r2SCAN predicts that Ti3AlN (Pm-3m) (crystal structure from r2SCAN) (remark: the lattice has imaginary phonons at 295 K in one or more functionals) has a Sharvin conductance per unit area through the (001) plane of 0.366 ×10¹⁵ S/m², a Sharvin conductance per unit area through the (110) plane of 0.356 ×10¹⁵ S/m² and a Sharvin conductance per unit area through the (111) plane of 0.361 ×10¹⁵ S/m².

rev-vdW-DF2 gives AlFI adsorbed on CoAl(110) exposing both Al and Co atoms (remark: a bond is so stretched that an adsorbate may be little more than its pieces; some starts fell apart, so it may be short-lived) a smallest bond length between Al of the adsorbate and Co of the surface of 2.23 angstrom, a shortest aluminum-aluminum bond from adsorbate to surface of 2.81 angstrom, a smallest bond length between I of the adsorbate and Co of the surface of 2.57 angstrom, a smallest bond length between I of the adsorbate and Al of the surface of 3.04 angstrom and a d(Al–F) in the adsorbate of 1.66 angstrom.

r2SCAN gives ScOs3B4 (Cmcm) (at the r2SCAN equilibrium geometry, lattice constants ordered a < c < b) a Sharvin conductance per unit area through the (111) plane of 0.309 ×10¹⁵ S/m².

binary-encounter-Bethe (BEB) theory on Hartree-Fock orbitals with an ωB97M-V threshold gives gaseous SrF2 (name: strontium difluoride) (remark: not checked against measurements) a total cross section for ionization by electron impact at 12 eV of 0.0874 Å², a total cross section for ionization by electron impact at 15 eV of 0.678 Å², a total cross section for ionization by electron impact at 20 eV of 1.89 Å², a total cross section for ionization by electron impact at 30 eV of 3.52 Å², a total cross section for ionization by electron impact at 50 eV of 5.00 Å² and a total cross section for ionization by electron impact at 70 eV of 5.51 Å².

transition-state theory on optB88-vdW//r²SCAN+rVV10 gives the reaction HfCp(NMe2)3 → Hf(C5H5)(NMe2)2* + NMe2* (HfCp(NMe2)3 = (cyclopentadienyl)tris(dimethylamido)hafnium) at a full inhibitor layer of 1,2,4-triazole (bound by triazole → C2H3N3*; 3.8 per nm²) on clean ruthenium (0001) surface (1.57 nm² surface unit cell, gas-phase pressure of 10 Pa) (remark: not checked against measurements; a structure isn't fully relaxed; from a constrained structure, not a true saddle; the final products' energy is unknown; the inhibitors move aside, over an unknown barrier; with estimated vibrations) a log10 of the site-normalised net rate (s⁻¹) at 150 °C, parallel reactions not considered of -29.0, a log10 of the site-normalised net rate (s⁻¹) at 250 °C, parallel reactions not considered of -24.8 and a log10 of the site-normalised net rate (s⁻¹) at 350 °C, parallel reactions not considered of -21.9.

ωB97M-V//ωB97X-D3(BJ) gives the capture of a free electron by vapor-phase MnBr(CO)5 with dissociation to MnBr(CO)4⁻ + CO (remark: not checked against measurements) a minimum energy thermochemically required for the reaction at 0 K of -1.05 eV.

HSE06 (partly with r²SCAN force constants) + T-matrix and Boltzmann transport predicts that H in an interstitial position in β-Si3N4 (P6_3/m) (+1 charge state, 1 × 10²⁰ defects per cm³, excluding scattering by free carriers, isotropic average) (remark: the same calculation in r2SCAN missed its lab check on dopants that give free carriers; the defect's scattering is probably a little low; this method makes the pure crystal's conductivity far too high) has a lattice thermal conductivity κ_L at 200 K of 303 W m⁻¹ K⁻¹, a lattice thermal conductivity κ_L at 400 K of 122 W m⁻¹ K⁻¹ and a lattice thermal conductivity κ_L at 600 K of 75.2 W m⁻¹ K⁻¹.

HSE06 + Boltzmann transport with a constant relaxation time predicts that Sr3Ag2 (R-3) (crystal structure from r2SCAN) (remark: the same calculation in r2SCAN missed its lab check on Hall coefficients for a constant mean free path) has an initial slope dρ_H/dB of the ordinary Hall resistivity for B ∥ a at 295 K (negative if electron-like) of -4.65 ×10⁻¹⁰ m³/C, a weak-field ordinary Hall constant at 295 K for a c-axis field (positive if hole-like) of -4.46 ×10⁻¹⁰ m³/C and an ordinary R_H at 295 K (low-field limit, directional average, negative if electron-like) of -4.59 ×10⁻¹⁰ m³/C.

scalar-relativistic Hartree-Fock predicts that an isolated pair of neutral N and Mg atoms (lowest electronic state found, head-on collision, by centre-of-mass energy) (remark: not checked against measurements) has a distance of closest approach r_0 at E = 1000 eV of 0.289 angstrom and a distance of closest approach r_0 at E = 3000 eV of 0.1603 angstrom.

HSE06-D3(BJ)//r²SCAN+rVV10 predicts that the reaction C3H9OSi* + H2O → C3H10OSi + OH* at a full inhibitor layer of methoxytrimethylsilane (bound by SiMe3(OMe) + H* → SiC3H9* + CH4O; 2.5 per nm²) on amorphous HfO2 with 6.7 OH per nm² (1.19 nm² cell) (remark: r2SCAN+rVV10 missed its lab check on layers' densities and losses; one patch of a glass that a learned potential made) has an activation energy from the adsorbed state of 1.08 eV, a transition-state energy relative to the separated reactants of 0.20 eV, a ΔE_rxn (separated reactants → adsorbed products) of -0.12 eV, an energy of the separated products relative to the separated reactants of 0.62 eV and a desorption energy of the gaseous by-product of 0.74 eV.

r²SCAN+rVV10 gives layered La-doped Pca2₁ ZrO2, La on 12.5% of cation sites filling adjacent cation planes ⊥ b in turn, with compensating vacancies on 3.12% of O sites (σ = 0, Zr28La4O62 simulation cell, monodomain, direction 1 = longest axis, direction 3 = +P defined from the fluorite structure) (remark: linear only in small strains; functionals disagree widely) a frozen-ion piezoelectric constant e33 of 0.50 C m⁻² and an ion-relaxation contribution to e33 of -1.93 C m⁻².

r²SCAN on r²SCAN+rVV10 geometries gives an O atom (in CO; bonded to C) of reacted tricarbonyl(2,3-dimethylbutadiene)ruthenium (split into C8H10O2Ru (on W) and CO (on W)) on adsorbate-free W(110) (coverage = 0.88/nm2) (remark: other products may be lower) an O Bader charge (ground state) of -1.14 e, a Bader charge of O with the core hole (hole charge included) of -0.76 e and a screening electrons gained by the adsorbate with the core hole (Bader count, which overstates charge transfer) of 0.98.

transition-state theory on PBE0-D3(BJ) with Lindemann falloff gives the gas-phase reaction Mo(N(CH3)2)4 → MoH(N(CH3)2)3 + CH3NCH2 (remark: the same calculation in ωB97M-V missed its lab check on main-group rates; the saddle lies below the separated products; a ground state's spin is unsure; the products need a change of spin) a lg(k/s⁻¹) at 300 °C in 100 Pa of N2 of 2.4.

scalar-relativistic Hartree-Fock gives the Cl + Ca system (two neutral atoms in free space) (lowest-lying state found, central collision (b = 0), energy in the centre-of-mass frame) (remark: not checked against measurements) a distance of closest approach r_0 at E = 1000 eV of 0.4593 angstrom and a distance of closest approach r_0 at E = 3000 eV of 0.2977 angstrom.

PBEsol gives wurtzite AlN with Zn on 25% of the cation sites and Ti on 25% of the cation sites (stress-free, one quasi-random Al24Zn12Ti12N48 cell) a longitudinal acoustic velocity along c (open circuit) of 8.07 km s⁻¹.

rev-vdW-DF2//r²SCAN+rVV10 predicts that the reaction HfCl4 → HfCl3* + Cl* at a full inhibitor layer of acetic acid (bound by AcOH → C2H3O2* + H*; 3.2 per nm²) on bare (001) face of TiSi2 in the C54 structure (Strukturbericht notation) (slab cell with a surface area of 1.57 nm²) (remark: not checked against measurements; from a constrained structure, not a true saddle; the slab has a lower form) has a transition-state energy relative to the separated reactants of -0.97 eV, an activation energy from the adsorbed state of 0.47 eV and an inhibitor-induced shift in transition-state energy (inhibited minus uninhibited surface, each at its best site) of 2.25 eV.

ωB97M-V//ωB97X-D3(BJ) gives the gas-phase dissociative electron attachment e⁻ + AlMe3(NCMe) → AlMe2(NCMe) + CH3⁻ (NCMe: acetonitrile) (remark: not checked against measurements) a minimum energy thermochemically required for the reaction at 0 K of 3.14 eV.

r²SCAN with semicore states gives an O atom (bonded to 1 In and 2 Zn at 1.87 to 2.08 Å) in amorphous In-Zn oxide (In:Zn = 1:3) (defect-free, quenched sample 4) (remark: such values missed their lab check; a learned potential made the glass) a ¹⁷O quadrupolar coupling constant C_Q of 3.68 MHz.

RPBE predicts that Ta substituting for Ru at the Σ3 (112)[1-10] symmetric tilt grain boundary in RuAl with the CsCl structure (0.87 nm² per solute atom) (remark: not checked against measurements) has a change in ideal work of separation per segregant atom, Rice-Wang thermodynamic model, segregant at its most favourable site on either fracture surface (negative if embrittling) of -0.98 eV.

transition-state theory on r²SCAN+rVV10 gives the reaction [C4H9S]* + MoCl5 → Cl* + [C4H9S]MoCl4* at a full inhibitor layer of butanethiol (bound by BuSH → C4H9S* + ½ H2; 5.9 per nm²), less one molecule per cell, on clean molybdenum (110) surface (1.54 nm² surface unit cell, gas-phase pressure of 10 Pa) (remark: not checked against measurements; from a constrained structure, not a true saddle; the adsorbed precursor is ionized, so this holds only at about one per cell; the top may be a constrained point on the way into the layer; with estimated vibrations) an Arrhenius activation energy of the reaction from the adsorbed state at 400 °C of 0.58 eV, a log10(A / s⁻¹) for the reaction from the adsorbed state at 400 °C of 12.2 and a log10 k_fwd (k_fwd in s⁻¹, adsorbed reactant) at 400 °C of 7.8.

HSE06 on r²SCAN+rVV10 geometries predicts that a free-standing (100) film of 6 cation layers cut from rutile (P42/mnm) TiO2 (at +2% biaxial strain, bare) (remark: not checked against measurements) has a surface energy (mean of both faces, relative to the equally strained crystal) of 0.70 J m⁻² and an abs. face-to-face vacuum-level offset of 0.00 eV.

r²SCAN with semicore states predicts that an O atom (bonded to 2 Ga at 1.78 Å) in gallium zinc oxide (amorphous, 1 Ga per 1 Zn) (melt-quench model no. 1, without defects) (remark: such values missed their lab check; a learned potential made the glass) has a ¹⁷O quadrupolar coupling constant C_Q of -4.99 MHz.

a collision-limit estimate on ωB97M(2)//PBE0-D3(BJ) gives the gas-phase reaction Al(EtCp)3 → Al(EtCp)2 + EtCp (remark: not checked against measurements) a log10 k_∞ (s⁻¹), upper bound, 200 °C of -9.4, a log10 k_∞ (s⁻¹), upper bound, 300 °C of -4.0 and a log10 k_∞ (s⁻¹), upper bound, 400 °C of -0.3.

r2SCAN gives H in an interstitial position in zincblende InP (F-43m) (charge +1, C3v symmetry, local vibrational mode: the 4th highest of 4 found about its light atoms, mostly of atoms other than the defect's H, in a phonon gap) (remark: further local modes may be missing) a fractional contribution to the mode kinetic energy from a P neighbour 1.42 Å away from the H of the defect of 0.81, a normalized kinetic energy distribution (KED) weight in the mode for a neighboring In atom 2.13 Å away from the defect's H of 0.03 and a fraction of the mode's kinetic energy localized on the defect's H atom of 0.02.